{"compound": "ordered CdTe0.8Se0.2", "space_group": "P3m1, #156", "method": "r2SCAN+SOC", "remark": "The undoped crystal's own electrons and holes change the coefficient by 10 μV/K or more up to 10¹⁹ per cm³ at 900 K, and the second set's often at heavier doping and lower temperature too. Those values hang on the gap, and on giving electrons and holes the same relaxation time. r2SCAN usually makes a gap too narrow. HSE06 gives these bands a gap of 0.89 eV", "conductivity-to-relaxation-time ratio (undoped, c direction, 300 K) [×10¹⁸ per Ω m s]": 9.3e-06, "conductivity-to-relaxation-time ratio (undoped, c direction, 600 K) [×10¹⁸ per Ω m s]": 0.0039, "conductivity-to-relaxation-time ratio (undoped, c direction, 900 K) [×10¹⁸ per Ω m s]": 0.031}
{"compound": "As3 Sr2 Zn2", "space_group": "C2/m, #12", "method": "HSE06+SOC", "lowest principal conductivity over scattering time at 300 K without doping [×10¹⁸ per Ω m s]": 2.4e-06}
{"compound": "Cu2 Hf1 Se3", "space_group": "C2/m, #12", "method": "r2SCAN+SOC", "remark": "The undoped crystal's own electrons and holes change the coefficient by 10 μV/K or more up to 10¹⁸ per cm³ at 600 K and up to 10¹⁹ at 900 K, and the second set's often at heavier doping and lower temperature too. Those values, of which some even have their sign reversed, hang on the gap, and on giving electrons and holes the same relaxation time. r2SCAN usually makes a gap too narrow", "relaxation-time-normalized electrical conductivity of the undoped crystal along its most conductive axis at 300 K [×10¹⁸ per Ω m s]": 5.7e-06, "second-largest eigenvalue of the σ/τ tensor at zero doping and 300 K [×10¹⁸ per Ω m s]": 1.3e-06}
{"compound": "FePS", "space_group": "P21/c", "method": "HSE06+SOC", "relaxation-time-normalized electrical conductivity of the undoped crystal along its most conductive axis at 600 K [×10¹⁸ per Ω m s]": 0.00011, "relaxation-time-normalized electrical conductivity of the undoped crystal along its most conductive axis at 900 K [×10¹⁸ per Ω m s]": 0.0085, "second-largest eigenvalue of the σ/τ tensor at zero doping and 600 K [×10¹⁸ per Ω m s]": 6.8e-05, "second-largest eigenvalue of the σ/τ tensor at zero doping and 900 K [×10¹⁸ per Ω m s]": 0.0059, "lowest principal conductivity over scattering time at 600 K without doping [×10¹⁸ per Ω m s]": 6.8e-05, "lowest principal conductivity over scattering time at 900 K without doping [×10¹⁸ per Ω m s]": 0.0053}
{"compound": "Ca1 P2", "space_group": "P21/c, #14", "method": "r2SCAN+SOC", "remark": "The undoped crystal's own electrons and holes change the coefficient by 10 μV/K or more up to 10¹⁸ per cm³ at 900 K, and the second set's often at heavier doping and lower temperature too. Those values hang on the gap, and on giving electrons and holes the same relaxation time. r2SCAN usually makes a gap too narrow. HSE06 gives these bands a gap of 1.52 eV", "intrinsic σ/τ at 600 K [×10¹⁸ per Ω m s]": 0.00018, "intrinsic σ/τ at 900 K [×10¹⁸ per Ω m s]": 0.011}
{"compound": "Li2 S3 Sn1", "space_group": "C2/c, #15", "method": "r2SCAN+SOC", "second-largest eigenvalue of the σ/τ tensor at zero doping and 900 K [×10¹⁸ per Ω m s]": 0.00020, "lowest principal conductivity over scattering time at 900 K without doping [×10¹⁸ per Ω m s]": 0.00017}
{"compound": "Rb1 Te2 Y1", "space_group": "P63/mmc, #194", "method": "r2SCAN+SOC", "intrinsic σ/τ along the a axis at 600 K [×10¹⁸ per Ω m s]": 1.4e-05}
{"compound": "Ba1 O3 Pb1", "space_group": "Imma, #74", "method": "HSE06+SOC", "intrinsic σ/τ along the a axis at 300 K [×10¹⁸ per Ω m s]": 0.00032, "intrinsic σ/τ along the a axis at 600 K [×10¹⁸ per Ω m s]": 0.091, "intrinsic σ/τ along the a axis at 900 K [×10¹⁸ per Ω m s]": 0.74, "intrinsic b-axis conductivity per unit relaxation time (σb/τ) at T = 300 K [×10¹⁸ per Ω m s]": 0.00017, "intrinsic b-axis conductivity per unit relaxation time (σb/τ) at T = 600 K [×10¹⁸ per Ω m s]": 0.059, "intrinsic b-axis conductivity per unit relaxation time (σb/τ) at T = 900 K [×10¹⁸ per Ω m s]": 0.53}
{"compound": "α-FeP4", "space_group": "P21/c", "method": "r2SCAN+SOC", "remark": "The undoped crystal's own electrons and holes change the coefficient by 10 μV/K or more up to 10¹⁸ per cm³ at 900 K, and the second set's often at heavier doping and lower temperature too. Those values hang on the gap, and on giving electrons and holes the same relaxation time. r2SCAN usually makes a gap too narrow", "intrinsic σ/τ at 600 K [×10¹⁸ per Ω m s]": 6.6e-05, "intrinsic σ/τ at 900 K [×10¹⁸ per Ω m s]": 0.0061}
{"compound": "Ag4TiSe4", "space_group": "I-42m", "method": "HSE06+SOC", "intrinsic σ/τ at 900 K [×10¹⁸ per Ω m s]": 7e-05}
{"compound": "In1 S3 Sc1", "space_group": "P21/m, #11", "method": "r2SCAN+SOC", "intrinsic σ/τ at 900 K [×10¹⁸ per Ω m s]": 2.5e-05}
{"compound": "Cu2MgSnSe4", "space_group": "P-42m", "method": "HSE06+SOC", "intrinsic σ/τ along the a axis at 300 K [×10¹⁸ per Ω m s]": 0.00060, "intrinsic σ/τ along the a axis at 600 K [×10¹⁸ per Ω m s]": 0.086, "intrinsic σ/τ along the a axis at 900 K [×10¹⁸ per Ω m s]": 0.60, "conductivity-to-relaxation-time ratio (undoped, c direction, 300 K) [×10¹⁸ per Ω m s]": 0.00056, "conductivity-to-relaxation-time ratio (undoped, c direction, 600 K) [×10¹⁸ per Ω m s]": 0.080, "conductivity-to-relaxation-time ratio (undoped, c direction, 900 K) [×10¹⁸ per Ω m s]": 0.56}